Computed values

When P bound to a monovacancy in ruthenium (P6<sub>3</sub>/mmc, #194) (vacancies in thermal equilibrium, P2 partial pressure of 1 bar, neglecting compound formation) is calculated with RPBE on rescaled r2SCAN geometries (remark: not checked against measurements; beyond the dilute limit, so only a formal value), the log10 of the solubility in P atoms per host atom (100 °C) is 0.3 and the log10 of the solubility in P atoms per host atom (400 °C) is -1.3.